Computed values

Within PBE, MnZnO2 (P1, No. 1) is found to have a mean atomic volume of 13 Å³ per atom. Within PBEsol, Ga2Al2GeO8 (C2/m, No. 12) (+2% uniaxial strain along [001]) is found to have a mean atomic volume of 10 Å³ per atom. Within PBEsol, In2GaAlO4 (P-3m1, No. 164) is found to have a mean atomic volume of 12 Å³ per atom. Within PBE, L12 Pd3Fe (Pm-3m, No. 221) (-1.2% biaxial strain in the (001) plane) is found to have a mean atomic volume of 15 Å³ per atom. Within SevenNet-l3i5 (machine-learned potential), In2Ga2AlP5 (Cm, No. 8) is found to have a mean atomic volume of 23 Å³ per atom. WO2F (P4/mmm, No. 123) was studied in LDA, where its mean atomic volume equals 14 Å³ per atom. Within PBEsol, CrTiHfN3 (Imm2, No. 44) (-1% biaxial strain in the (001) plane) is found to have a mean atomic volume of 10 Å³ per atom. Within r²SCAN, Hf3Ti5Si8 (Pmm2, No. 25) (at 10 GPa) is found to have a mean atomic volume of 14 Å³ per atom.